amorphous InGaZnO₄ cooled from the melt at 270 K/ps, O atom (bonded to 3 In and 1 Ga at 1.95 to 2.29 Å), non-defective cell, melt-quench realization 3 by r²SCAN with semicore states (remark: such values missed their lab check; a learned potential made the glass) => ¹⁷O QCC (C_Q) -2.49 MHz